DFT (r2SCAN) predicts that intermetallic CoRhPd2 in P-6m2, #187 has a bulk modulus of 201 GPa. r2SCAN+rVV10 gives InGa3Sb4 in P-43m a calculated least direct gap of 0.19 eV. In experiments on Ga0.75In0.25Sb (alloy, F-43m), the band gap is 0.5 eV (polycrystal, 300 K, electrical and optical). DFT (r2SCAN) gives Ag11AlF39Fe3Mg11O3 in P1, #1 (remark: the magnetic order is undecided) a largest atomic moment of 3.99 μB and a lead of parallel spins over the best other order of -160 meV per magnetic atom. r2SCAN+U predicts that CrTiMoO6 (chromium titanium molybdenum oxide) in P21/c, #14 has a shear modulus of 104 GPa and a Young's modulus of 270 GPa. r2SCAN+U predicts that BaCuO2 in C2 has a volume of 18.2 Å³/atom. a test of r2SCAN+rVV10's magnetic order (no splitting calculated) predicts that patrónite (vanadium tetrasulfide) (remark: not an altermagnet) has a mean altermagnetic splitting in HSE06 of 0.000 eV. hybrid DFT (HSE06) gives BaLaO6TaV in P1, #1 a calculated band gap of 1.99 eV. r2SCAN+rVV10 predicts that Cu2Se3 (copper selenide) in C2/m, #12 has a volume of 19.9 Å³/atom. r2SCAN+rVV10 predicts that Cl2F2O5 in P212121, #19 has a density of 2.34 g/cm³ and a cohesive energy of 2.32 eV/atom. DFT (r2SCAN) predicts that GeO5SiZn in C2/c, #15 has a density of 4.77 g/cm³, an energy above competing phases of 48 meV/atom and a cohesive energy of 5.22 eV/atom. DFT (r2SCAN) gives B3H11Li2 in Cmmm, #65 a volume of 8.4 Å³/atom. DFT (r2SCAN) predicts that intermetallic Sc6MnNi in Pnma, #62 has a net moment of 0.00 μB/atom. r2SCAN+U gives Co3(AsO4)2 in Amm2 a density of 4.99 g/cm³. Experimentally, Co3(AsO4)2 (P21/c) has a density of 5.2 g/cm³ (single crystal, X-ray density, X-ray diffraction). r2SCAN+rVV10 predicts that Sr2Y2Se5 (strontium yttrium selenide) in Pnnm, #58 has an energy of formation of -2.29 eV/atom. DFT (r2SCAN) gives intermetallic Y2Cu5Bi in Cmcm, #63 a net moment of 0.00 μB/atom. r2SCAN+rVV10 gives Ge2MoO7 in P21/c, #14 a net moment of 0.00 μB/atom. DFT (r2SCAN) gives SrHfSnS5 (strontium hafnium tin sulfide) in P21/c, #14 an energy of formation of -1.37 eV/atom. r2SCAN+rVV10 gives Bi2CrS6Sb in P21/c, #14 a volume of 22.9 Å³/atom. r2SCAN+rVV10 gives N2O7Si in Fmmm, #69 an energy of formation of -0.86 eV/atom. DFT (r2SCAN) predicts that FeNiP (iron nickel phosphide) in P-62m, #189 has a bulk modulus of 170 GPa. r2SCAN+U gives Mo3O8 (molybdenum oxide) in P21/c, #14 a volume of 15.9 Å³/atom. r2SCAN+DMFT at 600 K with a fixed double counting gives NiPd5Se (nickel palladium selenide) in P4/mmm, #123 (double counting: fixed, bands: r2scan, kelvin: 600) a magnetic ions' share of the states at the poorer edge of the gap by DMFT, taken as 0 if there is no gap or a wide band sets it of 0.00 %. HSE06+D3 predicts that C28H2O10N28S4 in P-1, #2 has a volume of 12.6 Å³/atom. DFT (r2SCAN) predicts that Pd2Sn in Pnma has a density of 10.92 g/cm³, an energy above competing phases of -12 meV/atom, a cohesive energy of 4.35 eV/atom and a states at Fermi level of 0.36 per eV per atom. When it is measured, the density is 11.08 g/cm³ (paolovite, calculated from cell, X-ray).